Computed values

## Hg<sub>2</sub>SeS (P-4m2), -1.2% (100) biaxial strain
SevenNet-l3i5 (machine-learned potential) results
lowest optical-branch frequency at the BZ center (negative for an imaginary mode): 16.99 cm^-1

## Mg<sub>4</sub>TiSiO<sub>8</sub> (P3m1)
SevenNet-l3i5 (machine-learned potential) results
lowest optical-branch frequency at the BZ center (negative for an imaginary mode): 115.6 cm^-1

## CdHg4Se5 (Imm2)
PBEsol results
lowest optical-branch frequency at the BZ center (negative for an imaginary mode): 19.68 cm^-1

## SiGe (P-6m2), +2% uniaxial strain along [11-20]
Tersoff (force field) results
lowest optical-branch frequency at the BZ center (negative for an imaginary mode): 122.8 cm^-1

## As1 Br1 Zn2 (R3m, rhombohedral), +1.5% [11-20] uniaxial strain
PET-OMAD-S (machine-learned potential) results
lowest optical-branch frequency at the BZ center (negative for an imaginary mode): 37.53 cm^-1

## L10 CoNi, under 15 GPa pressure
MEAM (force field) results
lowest optical-branch frequency at the BZ center (negative for an imaginary mode): 256.3 cm^-1

## InBAsSb (Pm)
PET-MAD-S 1.6 (machine-learned potential) results
lowest optical-branch frequency at the BZ center (negative for an imaginary mode): 41.98 cm^-1

## YSeH (P-6m2), +2.4% [11-20] uniaxial strain, lateral dimensions fixed
PET-OMAD-S+D3(BJ) (machine-learned potential) results
lowest optical-branch frequency at the BZ center (negative for an imaginary mode): 199.1 cm^-1

## CuAu-ordered Ga2SbAs (P-4m2), -1.6% biaxial strain in the (110) plane
MACE-MPA-0 (machine-learned potential) results
lowest optical-branch frequency at the BZ center (negative for an imaginary mode): 61.61 cm^-1

## YRu4Al8 (I4/mmm)
PET-OMat-S (machine-learned potential) results
lowest optical-branch frequency at the BZ center (negative for an imaginary mode): 72.85 cm^-1

## Ag<sub>4</sub>BN<sub>2</sub>Cl (P4/mmm)
PET-OMAD-S (machine-learned potential) results
lowest optical-branch frequency at the BZ center (negative for an imaginary mode): 27.93 cm^-1

## B2PN (P-4m2), -2.4% biaxial strain in the (001) plane, other dimensions held
PBEsol results
lowest optical-branch frequency at the BZ center (negative for an imaginary mode): 398.4 cm^-1

## AlBNAs (R3m), biaxially strained by -2.25% in the (10-10) plane, cell otherwise fixed
PET-OMat-S (machine-learned potential) results
lowest optical-branch frequency at the BZ center (negative for an imaginary mode): 137.7 cm^-1

## Mn<sub>6</sub>IrPt (P-6m2)
MACE-MPA-0 (machine-learned potential) results
lowest optical-branch frequency at the BZ center (negative for an imaginary mode): 87.13 cm^-1

## Ge7Si (P3m1)
PBEsol results
lowest optical-branch frequency at the BZ center (negative for an imaginary mode): 48.44 cm^-1

## Mg<sub>4</sub>AlNbO<sub>8</sub> (I-4)
PBE results
lowest optical-branch frequency at the BZ center (negative for an imaginary mode): 114.1 cm^-1
mean high-frequency relative permittivity: 3.123